Hf2ZrCN2 (space group Immm)
functional: r2SCAN meta-GGA
lattice constant a: 3.241 Å
lattice constant b: 4.578 Å
lattice constant c: 9.758 Å
density: 11.20 g/cm³
mean distance to the nearest neighbour: 2.282 Å
shortest distance between two atoms: 2.275 Å

tetragonal PbTiO3, tellurium dopant on a lead site, 1 in 8
functional: r2SCAN meta-GGA
lattice constant a: 3.902 Å
lattice constant c: 4.277 Å
mean distance from the doped site to its 8 nearest neighbours: 2.504 Å
change in volume per atom: -1.658 %

ScNiCuSn (space group F-43m, no. 216)
functional: r2SCAN meta-GGA
lattice constant a: 6.288 Å
density: 7.637 g/cm³
mean distance to the nearest neighbour: 2.723 Å
mean distance from Ni to its 8 nearest neighbours: 2.723 Å

Mg2AgInSe4 (space group I-42m, no. 121)
functional: HSE06 hybrid DFT
lattice constant a: 6.074 Å
lattice constant c: 11.80 Å
density: 4.480 g/cm³
mean distance to the nearest neighbour: 2.592 Å
mean distance from Mg to its 4 nearest neighbours: 2.578 Å

Ga5As3Se3 (space group Pmm2, no. 25), germanium dopant on an arsenic site (site 1 of 2), 1 in 12
functional: r2SCAN meta-GGA
lattice constant a: 3.927 Å
lattice constant b: 11.86 Å
lattice constant c: 5.685 Å
mean distance from the doped site to its 4 nearest neighbours: 2.397 Å
change in volume per atom: 0.141 %

Mn4ZnN3 (space group P6_3/mmc, no. 194), aluminum dopant on a zinc site, 25% Al
functional: DFT (PBEsol)
lattice constant a: 2.815 Å
lattice constant c: 21.87 Å
mean distance from the doped site to its 12 nearest neighbours: 2.724 Å
change in volume per atom: -0.062 %

Ru2GaP (space group P4/mmm, no. 123)
functional: r2SCAN meta-GGA
lattice constant a: 2.929 Å
lattice constant c: 6.005 Å

W3Ag (space group Pm-3m)
functional: r2SCAN meta-GGA
lattice constant a: 3.990 Å

Y3Zn2Al3 (space group Cmcm)
functional: r2SCAN meta-GGA
lattice constant a: 4.423 Å
lattice constant b: 10.59 Å
lattice constant c: 14.72 Å
density: 4.611 g/cm³
mean distance to the nearest neighbour: 2.776 Å
shortest distance between two atoms: 2.574 Å

YRh2PtB (space group P2/m, no. 10), zirconium dopant on an yttrium site, 1 in 6
functional: r2SCAN meta-GGA
lattice constant a: 4.192 Å
lattice constant b: 4.207 Å
lattice constant c: 4.207 Å
mean distance from the doped site to its 12 nearest neighbours: 2.898 Å
change in volume per atom: -0.480 %

InGaAl3Sb5 (space group Imm2, no. 44)
functional: HSE06 hybrid DFT
lattice constant a: 4.411 Å
lattice constant b: 4.411 Å
lattice constant c: 31.18 Å
density: 4.786 g/cm³
mean distance to the nearest neighbour: 2.688 Å
shortest distance between two atoms: 2.672 Å

In3Ga3Al2N8 (space group C222, no. 21), boron dopant on an aluminum site, 12.5% B
functional: HSE06 hybrid DFT
lattice constant a: 9.204 Å
lattice constant b: 9.306 Å
lattice constant c: 4.607 Å
mean distance from the doped site to its 4 nearest neighbours: 1.664 Å
change in volume per atom: -1.505 %

MnGa4 (space group Im-3m, no. 229), platinum dopant on a gallium site, 1 in 32
functional: DFT (PBEsol)
lattice constant a: 5.521 Å
mean distance from the doped site to its 2 nearest neighbours: 2.552 Å
change in volume per atom: 0.205 %

SrMg3Cu (space group P2_1/m, no. 11)
functional: r2SCAN meta-GGA
lattice constant a: 5.835 Å
lattice constant b: 6.094 Å
lattice constant c: 7.503 Å
density: 3.016 g/cm³
mean distance to the nearest neighbour: 2.825 Å
β of the conventional cell: 112.4 °

chalcopyrite CdSnAs2 (space group I-42d, no. 122), lead dopant on a tin site, 1 in 10
functional: r2SCAN meta-GGA
lattice constant a: 6.162 Å
lattice constant c: 12.04 Å
mean distance from the doped site to its 4 nearest neighbours: 2.714 Å
change in volume per atom: 0.551 %

Cd3HgZn4Te8 (space group R3m, no. 160)
functional: r2SCAN meta-GGA
lattice constant a: 4.473 Å
lattice constant c: 88.27 Å

Sr3GeO5 (space group P-43m, no. 215)
functional: r2SCAN meta-GGA
lattice constant a: 5.303 Å

Pb2SeS (space group P4/nmm, no. 129), silver dopant on a lead site (next to 1 S and 5 Se), 1 in 16
functional: r2SCAN meta-GGA
lattice constant a: 4.259 Å
lattice constant c: 12.07 Å
mean distance from the doped site to its 6 nearest neighbours: 2.948 Å
change in volume per atom: -2.703 %

SnSi2Ge3 (space group Pm, no. 6)
functional: r2SCAN meta-GGA
lattice constant a: 7.028 Å
lattice constant b: 4.052 Å
lattice constant c: 9.916 Å
β of the conventional cell: 90.01 °

Mg3Zn5Se4Te4 (space group Pm, no. 6)
functional: r2SCAN meta-GGA
lattice constant a: 10.11 Å
lattice constant b: 4.248 Å
lattice constant c: 10.12 Å

SrRhZn (space group Pnma, no. 62)
functional: r2SCAN meta-GGA
lattice constant a: 7.470 Å
lattice constant b: 4.517 Å
lattice constant c: 7.490 Å
density: 6.725 g/cm³
mean distance to the nearest neighbour: 2.768 Å
shortest distance between two atoms: 2.615 Å

W3RhB3 (space group Cmcm), C substituting for B (next to 2 B), 1 in 18
functional: r2SCAN meta-GGA
lattice constant a: 3.191 Å
lattice constant b: 8.646 Å
lattice constant c: 11.06 Å
mean distance from the doped site to its 2 nearest neighbours: 1.805 Å
change in volume per atom: -0.153 %

Mg3Y3Pt2Al (space group P31m), La substituting for Y, 1 in 9
functional: r2SCAN meta-GGA
lattice constant a: 7.618 Å
lattice constant c: 3.984 Å
mean distance from the doped site to its 11 nearest neighbours: 3.266 Å
change in volume per atom: 1.173 %

monoclinic HfO2 (space group P21/c), Mg substituting for Hf, 1 in 8
functional: r2SCAN meta-GGA
lattice constant a: 5.197 Å
lattice constant b: 5.129 Å
lattice constant c: 5.247 Å
mean distance from the doped site to its 7 nearest neighbours: 2.176 Å
change in volume per atom: -0.445 %

InGa2Te3 (space group C2/m, no. 12)
functional: HSE06+D3
lattice constant a: 18.05 Å
lattice constant b: 4.158 Å
lattice constant c: 10.85 Å
density: 5.409 g/cm³
mean distance to the nearest neighbour: 2.618 Å
β of the conventional cell: 106.1 °

SrPd12 (space group Immm)
functional: r2SCAN meta-GGA
lattice constant a: 5.222 Å
lattice constant b: 9.107 Å
lattice constant c: 9.107 Å

BaCuSi (space group P2_13, no. 198), cesium dopant on a barium site, 1 in 8
functional: r2SCAN meta-GGA
lattice constant a: 6.638 Å
mean distance from the doped site to its 20 nearest neighbours: 3.737 Å
change in volume per atom: 0.917 %

wurtzite GaN (space group P63mc), Au substituting for Ga, 5.56% Au
functional: r2SCAN meta-GGA
lattice constant a: 3.206 Å
lattice constant c: 5.211 Å
mean distance from the doped site to its 4 nearest neighbours: 2.174 Å
change in volume per atom: 1.958 %

hexagonal WO3 (space group P6/mmm, no. 191), copper dopant on a tungsten site, 11.1% Cu
functional: r2SCAN meta-GGA
lattice constant a: 7.372 Å
lattice constant c: 3.815 Å
mean distance from the doped site to its 6 nearest neighbours: 1.908 Å
change in volume per atom: 0.177 %

ferroelectric LiNbO3 (space group R3c, no. 161), sulfur dopant on an oxygen site, 1 in 24
functional: r2SCAN meta-GGA
lattice constant a: 5.228 Å
lattice constant c: 14.06 Å
mean distance from the doped site to its 4 nearest neighbours: 2.356 Å
change in volume per atom: 3.876 %

Cr3Si-type Mo3Sn, cadmium dopant on a tin site, 1 in 8
functional: r2SCAN meta-GGA
lattice constant a: 5.089 Å
mean distance from the doped site to its 12 nearest neighbours: 2.835 Å
change in volume per atom: -0.239 %

ZrTiTe4 (space group P2/m, no. 10), iron dopant on a titanium site, 1 in 4
functional: r2SCAN+rVV10
lattice constant a: 6.620 Å
lattice constant b: 3.910 Å
lattice constant c: 6.739 Å
mean distance from the doped site to its 6 nearest neighbours: 2.792 Å
change in volume per atom: -0.029 %